We ran r2SCAN+rVV10 with HSE06 band edges on a film of hexagonal La(0001) on monoclinic GdNbO$_4$(22$\bar{1}$) (remark: this method failed a lab check: a barrier's change between two metals on one substrate; 4f levels left out) and found that its electron barrier is 0.73 eV and its hole barrier is 4.46 eV.
When cubic RhSi(110) grown on cubic GaAs(110) is calculated with r2SCAN+rVV10 (remark: this method failed a lab check: work of separation), the work of separation is 1.26 J/m².
We ran r2SCAN with HSE06 band edges on a Nb$_3$Sb/Si(001) Schottky contact (remark: this method failed its lab check) and found that its electron barrier is 0.40 eV and its hole barrier is 0.71 eV.
We ran r2SCAN with HSE06 band edges on ErAu2 on 6H-SiC(0001) (remark: this method failed its lab check; 4f levels left out) and found that its electron barrier is 1.12 eV and its hole barrier is 1.79 eV.